According to r²SCAN, at 300 K with vibrations, Sc4C3 (I-43d) has a V(300 K) from r2SCAN with phonon contributions of 13.50 Å3/atom.
At the HSEsol, of the electrons alone, at long wavelengths level, Rb2 Te2 (Pbam, #55) shows a Δn of 0.544 and an index of refraction (n) of 2.269.
At the HSE06 level, RbReO4 (I41/a) shows a computed energy gap of 6.00 eV.
At the r²SCAN+rVV10 with independent particles and HSE06's gap, at 589 nm level, AgAlTe2 (silver aluminium telluride) (I-42d, #122) shows an optical birefringence at λ = 589 nm (provided ħω is below the direct bandgap) of 0.026 and a refractive index at 589 nm (for photon energies below the direct gap) of 3.07.
At the optB86b-vdW level, Pt2 Sc1 Si1 (Cmcm, #63) shows a density of 12.10 g/cm^3, a decomposition energy (negative if stable) of -12 meV/atom and a density of states at the Fermi level of 0.29 per eV per atom.
At the HSE06 level, Sn2O3 (tin sesquioxide) (P2_1/c, #14) shows a computed energy gap of 2.49 eV.
According to r²SCAN, Lu2 O7 Zr2 (C2/m, #12) has a density of 6.17 g/cm^3, a decomposition energy (negative if stable) of 133 meV/atom and a cohesion energy of 7.31 eV/atom.
According to PBE0, CsAsF4 (cesium tetrafluoroarsenate(III)) (P2_1, #4) has a formation energy per atom of -2.50 eV/atom.
According to r²SCAN, the (001) face of Mn1 O4 V1 (Imma, #74) has a surface energy per unit area of 0.38 J/m².
According to HSE06, Cu1 O3 Ta1 (C2/m, #12) has a κL along the highest-κL direction (BTE, HSE06, 300 K) of 7.07 W/m-K.
At the Eliashberg theory (on r²SCAN's linear response, with PBEsol's spin-orbit correction) level, Ta2Si (ditantalum silicide) (I4/mcm, #140) shows a r2SCAN electronic specific heat coefficient γ, including any spin-orbit correction of 3.03 mJ/(mol K²), an anisotropic Migdal–Eliashberg critical temperature Tc (r²SCAN, SOC-corrected where applicable) of 0.0 K, an electron-phonon coupling constant λ of 0.27, a superconducting critical temperature Tc from the isotropic Eliashberg equations of 0.0 K, an electron–phonon coupling constant times mean square phonon energy (r2SCAN, including any spin–orbit correction) of 110 meV² and a r2SCAN logarithmically averaged phonon energy ħω_log, with the spin-orbit coupling correction if any of 16.0 meV.
At the r²SCAN+U level, Li1 Mn1 O4 Ti1 (Imma, #74) shows a highest magnetic moment on any atom of 3.34 μB, a volume magnetization μ0M of 0.00 T and an energetic preference for ferromagnetism over the lowest-lying alternative ordering of -47 meV per magnetic atom.
According to MPB, on r²SCAN with the gap of HSE06, Rb2SrSnTe4 (I-42m) has a lower wavelength bound of a waveguide's anomalous-dispersion regime of 979 nm.
At the HSE06 level, N2 Nb1 Y1 (P6_3/mmc, #194) (temperature: 300) shows a κL along the highest-κL direction (BTE, HSE06, 300 K) of 109.71 W/m-K, a HSE06-BTE average κ_lat at room temperature with no isotope scattering of 94.61 W/m-K, a proportion of heat-carrying phonon scattering due to 4-phonon interactions at room temperature (Peierls-Boltzmann equation, HSE06 hybrid functional) of 9.3 %, a κ-weighted median phonon MFP (HSE06, BTE, 300 K) of 171.2 nm, a phonon thermal conductivity along a at room temperature from the BTE with HSE06 force constants of 109.71 W/m-K and a κL along b at room temperature (BTE, HSE06) of 109.71 W/m-K.
According to r²SCAN, Ge12 Ni19 (C2, #5) has a fraction of the positive contribution to thermal expansion canceled by modes with negative Grüneisen parameters at room temperature (r2SCAN) of 0.00 % and an orientationally averaged coefficient of linear thermal expansion αL at room temperature from fully quasiharmonic r²SCAN calculations of 13.4 ×10⁻⁶ K⁻¹.
According to HSE06, As4 Be1 Ge2 Zn1 (I-42m, #121) has a formation energy per atom of -0.22 eV/atom.
According to PBEsol, Ni1 Si1 Sr2 (R3m, #160) has a formation energy per atom of -0.39 eV/atom.
At the the bands' velocities (r²SCAN, with PBEsol's spin-orbit correction) level, Hf4 N3 (R-3m, #166) (spin-orbit: if heavy) shows a plasma energy ħω_p calculated with r2SCAN, including any SOC shift of 4.18 eV.
Experimentally, ZnGa2O4 (Fd-3m) has a density of 6.15 g/cm³. At the r²SCAN level, spinel ZnGa2O4 (Fd-3m) shows a density of 6.18 g/cm^3, a decomposition energy (negative if stable) of -54 meV/atom and a cohesion energy of 4.66 eV/atom.
According to r²SCAN, the (105) face of C1 N3 Th4 (I4/mmm, #139) has a work function of 2.30 eV.
At the r²SCAN+DMFT at 600 K with a fixed double counting, paramagnetic, from the conductivity under 0.5 eV level, B1 Fe1 Si1 (C2/m, #12) (double counting: fixed, kelvin: 600, wavelength: 633) shows a DMFT plasma energy from the partial conductivity sum rule with a cutoff of 0.5 eV of 2.92 eV.
According to r²SCAN+rVV10, CuMgGaSe3 (Cm) has a cell volume per atom of 23.0 Å3/atom.
At the r²SCAN+rVV10 level, Ga2Te2S (Cc) shows a shear modulus of 19 GPa and an E-modulus of 48 GPa.
At the Boltzmann equation in r²SCAN+U level, Ni4 O9 Ta2 (P-3c1, #165) (remark: without scattering by spins) shows a ratio of maximum to minimum directional lattice thermal conductivity at room temperature from the Boltzmann transport equation with r2SCAN+U of 1.00, a minimum over directions of the lattice thermal conductivity κl at room temperature from Boltzmann transport using r2SCAN with a Hubbard U correction of 8.18 W/m-K, a directionally averaged κL at room temperature (BTE, r2SCAN+U) of 8.19 W/m-K and a κl,avg at room temperature and grain size d = 20 nm from r²SCAN+U of 2.5 W/m-K.
According to r²SCAN, Nd2Pt3Sn5 (Cmc21) has a density of 10.81 g/cm^3, a decomposition energy (negative if stable) of -3 meV/atom and a density of states at the Fermi level of 0.26 per eV per atom.
At the r²SCAN level, C6 Ti5 V1 (C2/m, #12) shows a Drude plasma frequency calculated with r2SCAN of 4.28 eV, an electrical resistivity of a square nanowire 8 nm wide at room temperature (r2SCAN) of 40.2 μΩ·cm, a Ziman resistivity ρe-ph at T = 77 K (r²SCAN) of 1.27 μΩ·cm, a Drude transport lifetime τtr at room temperature of 12.5 fs, a phonon-limited temperature coefficient of resistivity α (r2SCAN, 300 K) of 0.494 % per K and a r2SCAN electrical resistivity anisotropy ratio (max/min) of 1.11.
At the r²SCAN+rVV10 level, the (10-10) face of P1 Rb1 Sn1 (P6_3mc, #186) shows a surface energy per unit area of 0.54 J/m².
At the r²SCAN level, the (110) face of Ag2 In2 S3 Se1 (C2, #5) shows a surface energy per unit area of 0.40 J/m².
According to HSE06, Hg2 O4 Pb1 (C2/m, #12) has a computed minimum direct band gap of 1.46 eV and a computed E_gap with SO coupling of 0.95 eV.
At the the Boltzmann equation for a metal (r²SCAN, scaled by Ziman's formula, with PBEsol's spin-orbit correction) level, Hf2 P1 Se2 (R-3m, #166) shows an electrical resistivity due to phonon scattering at 77 K in the Ziman approximation, using r2SCAN with any correction for spin-orbit interaction of 10.14 μΩ·cm.
According to time-dependent r²SCAN, PuIr3B2 (P6/mmm) has an energy of the dominant peak in the electron energy-loss spectrum from time-dependent DFT of 32.0 eV.
At the Meep, on r²SCAN level, orthorhombic MnCoSi (Pnma) shows an ER of the wire-grid polarizer (WGP) at 365 nm of 26.5 dB and a wire grid polarizer transmission (365 nm) of 65 %.